- Hg2STe6Zn5 (#160): SevenNet-0+D3(BJ) (machine-learned potential) elastic constant C44 8.62 GPa